Computed values

crystal; symmetry; case; theory; result
Hf2NbMoC4; No. 160; -; MS2; electronic density of states near the Fermi level (within about 0.2 eV) 0.312 states/eV per atom
WTiS2Te2; No. 187; -; r²SCAN; "electronic density of states near the Fermi level (within about 0.2 eV) 0.623 states/eV per atom; spin polarization around the Fermi energy 38.23 %; largest local magnetic moment (spin contribution) 0.189 μB"
WMoN2; No. 51; +1% axial strain in the [010] direction; r²SCAN; "electronic density of states near the Fermi level (within about 0.2 eV) 0.406 states/eV per atom; E_strained − E_unstrained 1.556 meV atom⁻¹; uniaxial normal stress (compression negative) 5.089 GPa"
Ti2V2Si3Ge; No. 6; -; rSCAN; electronic density of states near the Fermi level (within about 0.2 eV) 0.643 states/eV per atom
Zr3TaC4; No. 221; -; PBEsol; "electronic density of states near the Fermi level (within about 0.2 eV) 0.214 states/eV per atom; VRH-averaged elastic modulus E 466.5 GPa; elastic tensor component C11 565.8 GPa; elastic tensor component C12 112.3 GPa; elastic tensor component C44 174.2 GPa"
Ag2Bi2S3Te3; Cm; -; LAK; electronic density of states near the Fermi level (within about 0.2 eV) 0.215 states/eV per atom
α-NiS; -; under biaxial strain of +2.4% in the (0001) plane, other dimensions fixed; PBE; "electronic density of states near the Fermi level (within about 0.2 eV) 0.722 states/eV per atom; ⟨v_F⟩ 3.423 10⁵ m/s; E_strained − E_unstrained 14.07 meV atom⁻¹; half-trace of the in-plane stress tensor (compression negative) 6.677 GPa"
MgIn3; No. 221; -; SCAN; "electronic density of states near the Fermi level (within about 0.2 eV) 0.345 states/eV per atom; ⟨v_F⟩ 13.55 10⁵ m/s"